Within DFT-HSE06, C₁₆H₁₂CdCl₂N₄O₂ (001) (space group C2/c) (H-terminated, with H and H beneath, from the bulk band edges) is found to have an ionisation energy of 6.0 eV.